We ran r2SCAN+rVV10 on C₃₂H₂₆CuN₈O₁₀ in P1̄ and found that its average net Bader charge per Cu atom is 1.20 e, its average net Bader charge per C atom is 0.50 e, its average net Bader charge per O atom is -1.23 e, its average net Bader charge per N atom is -1.33 e and its average net Bader charge per H atom is 0.22 e.

When AlIn₅Y₆ in Cmmm is calculated with DFT-r2SCAN, the average net Bader charge per Y atom is 1.39 e, the average net Bader charge per In atom is -1.39 e and the average net Bader charge per Al atom is -1.41 e.

We ran DFT-r2SCAN on Y2Co14B in P42/mnm and found that its average net Bader charge per Y atom is 1.68 e, its average net Bader charge per Co atom is -0.20 e and its average net Bader charge per B atom is -0.56 e.

When Sr3Ni4Zn4 in I-43m is calculated with DFT-r2SCAN, the average net Bader charge per Sr atom is 1.29 e, the average net Bader charge per Ni atom is -0.55 e and the average net Bader charge per Zn atom is -0.42 e.